{"formula": "BaNiGe", "sg": "P213", "xc": "DFT-r2SCAN", "DOS at the Fermi level [per eV per atom]": 0.24}
{"formula": "Y₂CuAu₃Al₄", "sg": "P-4m2", "xc": "DFT-r2SCAN", "DOS at the Fermi level [per eV per atom]": 0.41}
{"formula": "Y₂ScGaO", "sg": "P4/mmm", "xc": "DFT-r2SCAN", "DOS at the Fermi level [per eV per atom]": 0.69}
{"formula": "Nb₂Ni₂Au", "sg": "P4/mbm", "xc": "DFT-r2SCAN", "DOS at the Fermi level [per eV per atom]": 0.78}
{"formula": "ordered MgHf₀.₅Zr₁.₅N₃", "sg": "C2/m", "xc": "DFT-r2SCAN", "DOS at the Fermi level [per eV per atom]": 0.23}
{"formula": "ZrTi2H4", "sg": "Fd-3m", "xc": "DFT-r2SCAN", "DOS at the Fermi level [per eV per atom]": 0.050}
{"formula": "Mg2Pd6B", "sg": "Fm-3m", "xc": "DFT-r2SCAN", "DOS at the Fermi level [per eV per atom]": 0.25}
{"formula": "K₄FeSe₄", "sg": "P4₂/nmc", "xc": "r2SCAN+rVV10", "DOS at the Fermi level [per eV per atom]": 0.40}